First-principles data

## CsTlAgBr3 (cesium thallium silver bromide) (space group P21/m, No. 11)
r2SCAN+rVV10 results
DOS-weighted average of E − E_VBM over occupied Ag 4d states: -2.35 eV
per-atom electron population of the occupied Br(4p) states: 5.6
DOS-weighted average of E − E_VBM over occupied Br 4p states: -1.54 eV

## C19H38O7 (space group P1, No. 1)
r2SCAN+rVV10 results
per-atom electron population of the occupied C(2p) states: 2.9
DOS-weighted average of E − E_VBM over occupied C 2p states: -4.31 eV
per-atom electron population of the occupied H(1s) states: 0.6
DOS-weighted average of E − E_VBM over occupied H 1s states: -5.13 eV
per-atom electron population of the occupied O(2p) states: 4.9
DOS-weighted average of E − E_VBM over occupied O 2p states: -4.18 eV